Calculated properties

Formula; Space group; Case; Method; Remark; Result; experiment
trigonal ZnSnPbCl₆; No. 149; on the lattice of CdSnPbCl6; GGA-PBEsol; -; CBM effective mass 0.33 m_e; -
monoclinic PtPb₃Se₂Te₂; No. 6; -; revPBE; doubtful: it includes the strain energy of another functional's geometry; E_f -0.3 eV/atom; -
tetragonal CuFeSe₂; No. 111; -1.5% biaxial strain in the (001) plane; GGA-PBEsol; -; "lattice parameter a 5.266 Å; cell parameter along the c axis 5.400 Å; ρ_calc 6.151 g/cm^3; nearest-neighbor distance averaged over all atoms 2.360 Å; shortest Cu nearest-neighbour distance 2.394 Å; maximum first-shell bond length around copper 2.700 Å"; unstrained CuFeSe2 (eskebornite, Pm-3m): density = 5.44 g/cm³ (calculated from X-ray cell)
HfWN2; P-6m2; -; PET-OMat-S (machine-learned potential); -; "elastic stiffness c44 149.8 GPa; Voigt-Reuss-Hill Poisson ratio ν_VRH 0.339; polycrystalline P-wave velocity 5.529 km/s; aggregate shear-wave velocity VS 2.727 km/s; Debye temperature from elastic wave velocities 408.1 K"; -